[DFT-PBEsol] Al₅N₂P₃ [R3m, No. 160]: Hill shear modulus = 50.83 GPa, Young's modulus (Voigt–Reuss–Hill average) = 131.6 GPa, C11 = 171.9 GPa, C12 = 65.96 GPa, C13 = 61.54 GPa, C33 = 248.5 GPa
[MACE-MPA-0 (machine-learned potential)] Sr₂Cu [Fm3̄m, No. 225]: Hill shear modulus = 8.04 GPa, Young's modulus (Voigt–Reuss–Hill average) = 21.28 GPa, C11 = 51.81 GPa, C12 = 4.34 GPa, C44 = 3.08 GPa, VRH Poisson's ratio = 0.324
[PET-OMAD-S (machine-learned potential)] Ge [P43212]: Hill shear modulus = 35.17 GPa, Young's modulus (Voigt–Reuss–Hill average) = 86.92 GPa, E − E(diamond structure) = 113.5 meV/atom, VRH Poisson's ratio = 0.236, theoretical Vickers hardness (Hv, empirical model) = 5.311 GPa, longitudinal wave velocity of the polycrystalline aggregate = 4.132 km s⁻¹ [experiment: Ge (Fd-3m): shear modulus = 54.5 GPa (isotropic aggregate from single-crystal elastic data), Young's modulus = 131.6 GPa (isotropic aggregate from single-crystal elastic constants), Poisson's ratio = 0.27 (298 K), longitudinal speed of sound = 5.41 km/s; Ge (diamond, Fd-3m): Knoop hardness = 780 kgf/mm² (300 K)]
[MACE-MPA-0 (machine-learned potential)] Hf₂TiAu₉ [P3̄m1, No. 164]: Hill shear modulus = 21.45 GPa, Young's modulus (Voigt–Reuss–Hill average) = 61.11 GPa, Γ-point frequency of the computational cell's topmost phonon branch = 143.2 1/cm, mixing energy relative to TiAu₃ and HfAu₃ in the Pm3̄m structure = -4.641 meV/atom, VRH Poisson's ratio = 0.424, longitudinal wave velocity of the polycrystalline aggregate = 3.156 km s⁻¹
[DFT-PBEsol] LuTiSbO₆ [P312, No. 149]: Hill shear modulus = 77.84 GPa, Young's modulus (Voigt–Reuss–Hill average) = 201.4 GPa, C11 = 304.1 GPa, C12 = 141.8 GPa, C13 = 109.2 GPa
[PET-OMat-S (machine-learned potential)] Ni₅Ag [Cmmm, No. 65]: Hill shear modulus = 69.73 GPa, Young's modulus (Voigt–Reuss–Hill average) = 184.7 GPa, VRH Poisson's ratio = 0.324, longitudinal wave velocity of the polycrystalline aggregate = 5.357 km s⁻¹, polycrystalline transverse sound velocity = 2.731 km s⁻¹, Debye characteristic temperature from elastic data = 399.3 K
[PET-OMat-S (machine-learned potential)] Cs₂K₂Mg₄SbP₃ [I4mm, No. 107]: Hill shear modulus = 13.19 GPa, Young's modulus (Voigt–Reuss–Hill average) = 32.70 GPa, C11 = 56.13 GPa, C12 = 8.94 GPa, C13 = 11.81 GPa, C33 = 24.00 GPa
[SevenNet-0 (machine-learned potential)] Y₁₀ZnIn [I4/mmm, No. 139]: Hill shear modulus = 5.54 GPa, Young's modulus (Voigt–Reuss–Hill average) = 15.96 GPa, Γ-point frequency of the computational cell's topmost phonon branch = 118.7 1/cm, mixing energy relative to Y₅Zn and Y₅In in the P4/mmm structure = 3.733 meV/atom, VRH Poisson's ratio = 0.440, longitudinal wave velocity of the polycrystalline aggregate = 3.250 km s⁻¹
[MACE-MPA-0 (machine-learned potential)] Pt₂Cu₃Ni₃ [Fmmm, No. 69]: Hill shear modulus = 68.90 GPa, Young's modulus (Voigt–Reuss–Hill average) = 182.7 GPa, Γ-point frequency of the computational cell's topmost phonon branch = 254.7 1/cm, mixing energy relative to PtNi₃ and PtCu₃ in the Pm3̄m structure = 40.48 meV/atom, VRH Poisson's ratio = 0.326, longitudinal wave velocity of the polycrystalline aggregate = 4.613 km s⁻¹
[PET-OMAD-S (machine-learned potential)] CuAl2BiSe2 [I-4m2]: Hill shear modulus = 21.42 GPa, Young's modulus (Voigt–Reuss–Hill average) = 57.24 GPa, C11 = 94.17 GPa, C12 = 33.71 GPa, C13 = 49.73 GPa, C33 = 69.88 GPa
[PET-OMat-S (machine-learned potential)] YTaGe [P4/nmm]: Hill shear modulus = 31.24 GPa, Young's modulus (Voigt–Reuss–Hill average) = 84.69 GPa, C11 = 121.9 GPa, C12 = 117.6 GPa, C13 = 58.10 GPa, C33 = 168.7 GPa
[MACE-MPA-0 (machine-learned potential)] Hf₂BSe [R3m, No. 160]: Hill shear modulus = 98.30 GPa, Young's modulus (Voigt–Reuss–Hill average) = 246.6 GPa, C11 = 311.5 GPa, C12 = 117.2 GPa, C13 = 97.13 GPa, C33 = 266.8 GPa
[DFT-PBEsol] Mg₃AsClI₂ [Pm, No. 6]: Hill shear modulus = 7.00 GPa, Young's modulus (Voigt–Reuss–Hill average) = 18.90 GPa, Γ-point frequency of the computational cell's topmost phonon branch = 344.5 1/cm, VRH Poisson's ratio = 0.350, longitudinal wave velocity of the polycrystalline aggregate = 3.074 km s⁻¹, polycrystalline transverse sound velocity = 1.477 km s⁻¹
[PET-MAD-S 1.6+D3(BJ) (machine-learned potential)] HgGaI₄ [P1̄, No. 2]: Hill shear modulus = 6.61 GPa, Young's modulus (Voigt–Reuss–Hill average) = 16.49 GPa, VRH Poisson's ratio = 0.248
[Stillinger-Weber (force field)] Zn₅SeS₃Te [Cm, No. 8]: Hill shear modulus = 34.88 GPa, Young's modulus (Voigt–Reuss–Hill average) = 92.20 GPa, Γ-point frequency of the computational cell's topmost phonon branch = 443.9 1/cm, mixing energy relative to Zn₅Se₄Te and Zn₅S₄Te in the Imm2 structure = 4.299 meV/atom, VRH Poisson's ratio = 0.322, longitudinal wave velocity of the polycrystalline aggregate = 5.323 km s⁻¹
[PET-MAD-S 1.6 (machine-learned potential)] Cs₃Ga₃SbAs₂H₃ [R3, No. 146]: Hill shear modulus = 20.34 GPa, Young's modulus (Voigt–Reuss–Hill average) = 50.28 GPa, Γ-point frequency of the computational cell's topmost phonon branch = 1650 1/cm, mixing energy relative to CsGaSbH and CsGaAsH in the P3m1 structure = -0.788 meV/atom, VRH Poisson's ratio = 0.236, longitudinal wave velocity of the polycrystalline aggregate = 3.509 km s⁻¹
[DFT-PBEsol] Ga₄CO₄ [I4̄, No. 82]: Hill shear modulus = 50.83 GPa, Young's modulus (Voigt–Reuss–Hill average) = 131.4 GPa, C11 = 144.3 GPa, C12 = 79.59 GPa, C13 = 88.53 GPa
[PET-OMat-S (machine-learned potential)] Mg₂ZrIn [P4/mmm, No. 123]: Hill shear modulus = 44.26 GPa, Young's modulus (Voigt–Reuss–Hill average) = 107.1 GPa, C11 = 104.5 GPa, C12 = 59.61 GPa, C13 = 32.18 GPa, C33 = 101.1 GPa
[PET-OMAD-S (machine-learned potential)] Sc₃Sb₂Se [Immm, No. 71]: Hill shear modulus = 41.93 GPa, Young's modulus (Voigt–Reuss–Hill average) = 106.7 GPa, VRH Poisson's ratio = 0.272, longitudinal wave velocity of the polycrystalline aggregate = 4.915 km s⁻¹, polycrystalline transverse sound velocity = 2.750 km s⁻¹, Debye characteristic temperature from elastic data = 321.3 K
[SevenNet-l3i5 (machine-learned potential)] MgLi2SnTe4 [I-4]: Hill shear modulus = 9.36 GPa, Young's modulus (Voigt–Reuss–Hill average) = 25.06 GPa, C11 = 32.53 GPa, C12 = 20.66 GPa, C13 = 22.89 GPa, C33 = 36.89 GPa
[DFT-PBEsol] RbKAgP [P21/m]: Hill shear modulus = 11.32 GPa, Young's modulus (Voigt–Reuss–Hill average) = 29.28 GPa, VRH Poisson's ratio = 0.293, longitudinal wave velocity of the polycrystalline aggregate = 3.187 km s⁻¹, polycrystalline transverse sound velocity = 1.726 km s⁻¹, Debye characteristic temperature from elastic data = 187.2 K
[PET-OMAD-S (machine-learned potential)] ZrAu2Ga [I4/mmm]: Hill shear modulus = 18.67 GPa, Young's modulus (Voigt–Reuss–Hill average) = 53.50 GPa, C11 = 147.8 GPa, C12 = 118.2 GPa, C13 = 129.0 GPa, C33 = 142.1 GPa
[DFT-PBEsol] SrLi₂Te₂ [I4/mmm, No. 139]: Hill shear modulus = 13.16 GPa, Young's modulus (Voigt–Reuss–Hill average) = 34.95 GPa, C11 = 73.77 GPa, C12 = 9.56 GPa, C13 = 17.28 GPa
[MACE-MPA-0 (machine-learned potential)] Ag₆N₂O₆SeS [R3, No. 146]: Hill shear modulus = 11.26 GPa, Young's modulus (Voigt–Reuss–Hill average) = 30.44 GPa, Γ-point frequency of the computational cell's topmost phonon branch = 913.1 1/cm, mixing energy relative to Ag₃NO₃Se and Ag₃NO₃S in the R3c structure = 2.535 meV/atom, VRH Poisson's ratio = 0.352, longitudinal wave velocity of the polycrystalline aggregate = 2.887 km s⁻¹
[MACE-MPA-0 (machine-learned potential)] Ni₂AuIn₃ [Cmmm, No. 65]: Hill shear modulus = 38.05 GPa, Young's modulus (Voigt–Reuss–Hill average) = 99.70 GPa, VRH Poisson's ratio = 0.310, longitudinal wave velocity of the polycrystalline aggregate = 3.836 km s⁻¹, polycrystalline transverse sound velocity = 2.012 km s⁻¹, Debye characteristic temperature from elastic data = 249.3 K
[AM05] CaSiF₆ [Fm3̄m, No. 225]: Hill shear modulus = 28.06 GPa, Young's modulus (Voigt–Reuss–Hill average) = 73.58 GPa, C11 = 165.3 GPa, C12 = 14.61 GPa, C44 = 12.36 GPa
[DFT (LDA)] Cs₂AgCl₇ [I4/mmm, No. 139]: Hill shear modulus = 11.20 GPa, Young's modulus (Voigt–Reuss–Hill average) = 29.58 GPa, C11 = 42.61 GPa, C12 = 34.31 GPa, C13 = 6.51 GPa
[rigid-ion Morse (force field)] Ca₃SrO₄ [Cmmm, No. 65]: Hill shear modulus = 58.02 GPa, Young's modulus (Voigt–Reuss–Hill average) = 147.2 GPa, VRH Poisson's ratio = 0.268, longitudinal wave velocity of the polycrystalline aggregate = 6.841 km s⁻¹, polycrystalline transverse sound velocity = 3.849 km s⁻¹, Debye characteristic temperature from elastic data = 524.0 K
[PET-MAD-S 1.6 (machine-learned potential)] KCaScF₆ [P6̄, No. 174]: Hill shear modulus = 42.26 GPa, Young's modulus (Voigt–Reuss–Hill average) = 109.9 GPa, VRH Poisson's ratio = 0.300, longitudinal wave velocity of the polycrystalline aggregate = 6.399 km s⁻¹, polycrystalline transverse sound velocity = 3.421 km s⁻¹, Debye characteristic temperature from elastic data = 494.6 K
[MACE-MPA-0 (machine-learned potential)] SnPb₃Ge₄Si₄ [P1, No. 1]: Hill shear modulus = 17.11 GPa, Young's modulus (Voigt–Reuss–Hill average) = 45.67 GPa, Γ-point frequency of the computational cell's topmost phonon branch = 341.9 1/cm, mixing energy relative to SnGeSi and PbGeSi in the C2/m structure = 4.919 meV/atom, VRH Poisson's ratio = 0.335, longitudinal wave velocity of the polycrystalline aggregate = 3.420 km s⁻¹
[PET-OMAD-S (machine-learned potential)] In₂Ga₃P₂As₃ [R3m, No. 160]: Hill shear modulus = 32.58 GPa, Young's modulus (Voigt–Reuss–Hill average) = 83.54 GPa, C11 = 112.3 GPa, C12 = 41.49 GPa, C13 = 34.96 GPa, C33 = 128.3 GPa
[MACE-MPA-0 (machine-learned potential)] BaSr₂SnC [P4/mmm, No. 123] (remark: doubtful: it relaxed to a cell whose proportions differ from the given one's by over 8%): Hill shear modulus = 16.84 GPa, Young's modulus (Voigt–Reuss–Hill average) = 41.20 GPa, C11 = 50.55 GPa, C12 = 13.07 GPa, C13 = 11.58 GPa, C33 = 49.86 GPa